First-principles data

bare TiN(100) surface, dicarbonyl(cyclopentadienyl)(ethyl)ruthenium adsorbed, 1.16 nm² supercell | transition-state theory on rev-vdW-DF2//r²SCAN+rVV10 (remark: not checked against measurements) | Arrhenius activation energy of molecular desorption at 250 °C: 1.25 eV | log10 k_des (k_des in s⁻¹) for desorption of the intact molecule at 150 °C: 4.6 | log10 k_des (k_des in s⁻¹) for desorption of the intact molecule at 250 °C: 7.5 | log10 k_des (k_des in s⁻¹) for desorption of the intact molecule at 350 °C: 9.4 | log10 k_des (k_des in s⁻¹) for desorption of the intact molecule at 450 °C: 10.8
Ru (0001), bare, reaction HfCl4 → HfCl3* + Cl* at a full inhibitor layer of imidazole (bound by imidazole → C3H3N2* + ½ H2; 4.4 per nm²), supercell area 1.57 nm², p_gas = 10 Pa | transition-state theory on optB88-vdW//r²SCAN+rVV10 (remark: not checked against measurements; the inhibitors move aside, over an unknown barrier; the product can fall back, so it assumes a further step that takes 1 s; with estimated vibrations) | log10 of the net turnover frequency in s⁻¹ at 150 °C, neglecting competing reactions: -2.0 | log10 of the net turnover frequency in s⁻¹ at 250 °C, neglecting competing reactions: -1.6 | log10 of the net turnover frequency in s⁻¹ at 350 °C, neglecting competing reactions: -2.1